Computed values

| Formula | Symmetry | Case | Functional | Remark | Density of states within about 0.2 eV of the Fermi energy [states/eV per atom] |
|---|---|---|---|---|---|
| cubic PtAg3 | Pm-3m | pressurized to 2 GPa | r²SCAN | doubtful | 0.254 |
| tetragonal Cu2HgPbS4 | I-42m | pressurized to 2 GPa | r²SCAN | - | 0.213 |